First-principles data

Crystal & Space group & Case & Theory & Result \\
\hline
Heusler ScPd$_2$In & - & Au atom occupying a Pd lattice site, 1 in 16 & DFT-PBEsol & density of states within about 0.4 eV of the Fermi level 0.508 states/eV per atom \\
trigonal Mg$_3$Y$_3$PdCuAl & #143 & - & optPBE-vdW & density of states within about 0.4 eV of the Fermi level 0.751 states/eV per atom \\
Ti$_2$InN MAX phase & - & Pd atom occupying a Ti lattice site, 1 in 16 & hybrid DFT (HSE06) & density of states within about 0.4 eV of the Fermi level 0.358 states/eV per atom \\
orthorhombic Ba$_2$CuO$_3$ & #71 & Re atom occupying a Cu lattice site, 1 in 5 & DFT-PBEsol & density of states within about 0.4 eV of the Fermi level 0.220 states/eV per atom; spin polarisation near the Fermi level 23.45 %; net spin moment of the cell 1.021 μB; largest spin moment on one atom 0.427 μB \\